First-principles data

## HfGeSi2O8 in P2, #3
MACE-MPA-0 (machine-learned potential) results
energy difference ΔE with respect to the C222 ordered configuration: -15.86 meV atom⁻¹

## PbSi2Ge3 in F222, #22
PET-MAD-S 1.6 (machine-learned potential) results
energy difference ΔE with respect to the C222 ordered configuration: -0.861 meV atom⁻¹